DFT results

- Rh3PtGe4 (Pm): r2SCAN C11 338 GPa, C12 127 GPa, C13 127 GPa, C22 205 GPa, C23 140 GPa, C33 259 GPa
- Ni3Pt2Sn4 (P3m1): r2SCAN C11 211 GPa, C12 121 GPa, C13 84.8 GPa, C33 261 GPa, C44 58.1 GPa, C14 -5.8 GPa